First-principles data

The S_O defect in pyrite-type RuO₂ (1 in 32) was studied in TM, where its near-Fermi-level density of states (DOS, window half-width ≈ 0.4 eV) equals 0.535 states/eV per atom.